Computed values

evGW0@PBEsol predicts that a free-standing 2D crystal of As2Se3 in P-3m1, trigonal (2 layers) has a calculated minimum vertical band gap of 1.155 eV. When bulk As2Se3 (phase not stated) is measured, the smallest direct gap is 2.0 eV (single crystal, 300 K, optical absorption).

HISS predicts that ScBiO3 in P21/c, monoclinic has a calculated minimum vertical band gap of 4.543 eV.

rSCAN predicts that a free-standing 2D crystal of GaS2 in P-1, triclinic (3 layers) has a calculated minimum vertical band gap of 1.396 eV.

HSE06 gives PtO2 in Pa-3 a calculated minimum vertical band gap of 1.541 eV.

PBEsol gives Rb2PtTe2 in Immm, orthorhombic a calculated minimum vertical band gap of 1.374 eV.

TASK gives a free-standing 2D crystal of Na2PdCl6 in R-3, rhombohedral (3 layers) a calculated minimum vertical band gap of 2.165 eV.

HSE03 predicts that the ordered Mg0.2Cd0.8O (100) surface in I-4, tetragonal (15.7 Å film) has a calculated minimum vertical band gap of 0.698 eV.

mBEEF predicts that the Cd2HgTe3 (010) surface in Cc, monoclinic (20.7 Å film) has a calculated minimum vertical band gap of 0.896 eV.

PBEsol predicts that the ordered Cd0.8Hg0.2S0.8Te0.2 (100) surface in Imm2, orthorhombic (8.5 Å film) has a calculated minimum vertical band gap of 0.900 eV.

HSE06 predicts that the (100) surface of Cs3TaO4 in I-42m (12.2 Å film) has a calculated minimum vertical band gap of 4.079 eV.

HSE06 gives KNbO3 in R-3, rhombohedral a calculated minimum vertical band gap of 5.591 eV.

N12-SX gives PtGeS in Pca21, orthorhombic a calculated minimum vertical band gap of 2.145 eV.

r2SCAN predicts that the BaCaSn (001) surface in Pnma, orthorhombic (4.8 Å film) has a calculated minimum vertical band gap of 0.705 eV.

HSE06 predicts that the (11-20) surface of Na3LaCl6 in R-3 (3.5 Å film) has a calculated minimum vertical band gap of 5.662 eV.

vdW-DF-C09 predicts that a free-standing 2D crystal of AlIn2Se3 in P1, triclinic (1 layer) has a calculated minimum vertical band gap of 2.097 eV.

HSE06 gives the Rb2TiBr4I2 (010) surface in C2/m, monoclinic (3.7 Å film) a calculated minimum vertical band gap of 2.520 eV.